DyV8O12 (I41/amd); r2SCAN+U; density ρ: 5.35 g cm⁻³; energy relative to the most stable decomposition products: 37 meV per atom
Ga3Br5 (R3, No. 146); r2SCAN+rVV10; density ρ: 3.87 g cm⁻³; energy relative to the most stable decomposition products: 51 meV per atom; crystal binding energy relative to isolated atoms: 2.80 eV atom⁻¹
NaSr6NiTi2O12 (R32); r2SCAN; density ρ: 4.93 g cm⁻³; crystal binding energy relative to isolated atoms: 5.59 eV atom⁻¹
Mg5SiP2 (R-3m, No. 166); r2SCAN+rVV10; density ρ: 2.20 g cm⁻³; energy relative to the most stable decomposition products: 48 meV per atom; crystal binding energy relative to isolated atoms: 3.16 eV atom⁻¹
NiZrWN4 (P-1, No. 2); r2SCAN; density ρ: 7.64 g cm⁻³; crystal binding energy relative to isolated atoms: 6.06 eV atom⁻¹
dicobalt boride (Co2B) (Cmcm, No. 63); r2SCAN; density ρ: 8.04 g cm⁻³; energy relative to the most stable decomposition products: 112 meV per atom; crystal binding energy relative to isolated atoms: 5.29 eV atom⁻¹; total DOS at the Fermi energy: 0.60 per eV per atom [measured: Co2B (I4/mcm): density = 8100 kg/m³]
In2Sn2S5 (C2/m, No. 12); r2SCAN+rVV10; density ρ: 4.84 g cm⁻³; energy relative to the most stable decomposition products: 73 meV per atom; crystal binding energy relative to isolated atoms: 3.66 eV atom⁻¹
HoCdMnScO6 (Pm, No. 6); r2SCAN+U; density ρ: 7.00 g cm⁻³
scandium aluminate (ScAlO3) (R3c, No. 161); r2SCAN; density ρ: 4.08 g cm⁻³; energy relative to the most stable decomposition products: 55 meV per atom; crystal binding energy relative to isolated atoms: 6.76 eV atom⁻¹ [measured: ScAlO3 (perovskite, Pnma): density = 4.28 g/cm³]
Sr2VO4 (I4/mmm); r2SCAN+U; density ρ: 5.21 g cm⁻³; energy relative to the most stable decomposition products: -12 meV per atom
GeN (C2/m, No. 12); r2SCAN; density ρ: 5.14 g cm⁻³; energy relative to the most stable decomposition products: 191 meV per atom; crystal binding energy relative to isolated atoms: 4.29 eV atom⁻¹
AlB2-type TaB2 (P6/mmm); r2SCAN; density ρ: 12.30 g cm⁻³; energy relative to the most stable decomposition products: 65 meV per atom; crystal binding energy relative to isolated atoms: 7.46 eV atom⁻¹; total DOS at the Fermi energy: 0.31 per eV per atom [measured: density = 12.58 g/cm³, cohesive energy = 502.9 kcal/mol (derived from formation enthalpy at 298 K)]
NaCoF3 (Cmcm, No. 63); r2SCAN+U; density ρ: 4.05 g cm⁻³; energy relative to the most stable decomposition products: 15 meV per atom
Co13Pd4B2 (Cmmm, No. 65); r2SCAN; density ρ: 9.24 g cm⁻³; energy relative to the most stable decomposition products: 169 meV per atom; crystal binding energy relative to isolated atoms: 4.68 eV atom⁻¹; total DOS at the Fermi energy: 0.61 per eV per atom
MgPtSn2 (P3m1, No. 156); r2SCAN; density ρ: 7.81 g cm⁻³; energy relative to the most stable decomposition products: 13 meV per atom; crystal binding energy relative to isolated atoms: 4.01 eV atom⁻¹; total DOS at the Fermi energy: 0.33 per eV per atom
NbVO4F2 (P1, No. 1); r2SCAN+rVV10; density ρ: 4.04 g cm⁻³; energy relative to the most stable decomposition products: 14 meV per atom
magnesium antimonide (Mg3Sb2) (I-42d, No. 122), no spin; r2SCAN+rVV10; density ρ: 3.60 g cm⁻³; crystal binding energy relative to isolated atoms: 2.69 eV atom⁻¹ [measured: Mg3Sb2 (α, P-3m1): density = 4.088 g/cm³]
Hf4VC3S2 (P-3m1, No. 164); PBEsol; density ρ: 10.75 g cm⁻³; energy relative to the most stable decomposition products: 110 meV per atom; total DOS at the Fermi energy: 0.28 per eV per atom
Be6C2O3 (R-3c); r2SCAN; density ρ: 1.38 g cm⁻³; energy relative to the most stable decomposition products: 855 meV per atom; crystal binding energy relative to isolated atoms: 5.12 eV atom⁻¹
Nb5O7 (P4/mmm); r2SCAN; density ρ: 6.54 g cm⁻³; energy relative to the most stable decomposition products: 50 meV per atom; crystal binding energy relative to isolated atoms: 6.81 eV atom⁻¹; total DOS at the Fermi energy: 0.19 per eV per atom
GeWO5 (Cc, No. 9); r2SCAN+rVV10; density ρ: 7.30 g cm⁻³; energy relative to the most stable decomposition products: 89 meV per atom; crystal binding energy relative to isolated atoms: 5.87 eV atom⁻¹; total DOS at the Fermi energy: 0.06 per eV per atom
CoScVS4 (P4122, No. 91); r2SCAN+rVV10; density ρ: 3.60 g cm⁻³; energy relative to the most stable decomposition products: 50 meV per atom; crystal binding energy relative to isolated atoms: 5.12 eV atom⁻¹; total DOS at the Fermi energy: 0.09 per eV per atom
In2Ge (P63/mmc, No. 194); r2SCAN; density ρ: 6.61 g cm⁻³; energy relative to the most stable decomposition products: 141 meV per atom; crystal binding energy relative to isolated atoms: 2.75 eV atom⁻¹; total DOS at the Fermi energy: 0.44 per eV per atom
GeTeSe4 (P21/m, No. 11); r2SCAN+rVV10; density ρ: 5.12 g cm⁻³; energy relative to the most stable decomposition products: 31 meV per atom; crystal binding energy relative to isolated atoms: 3.02 eV atom⁻¹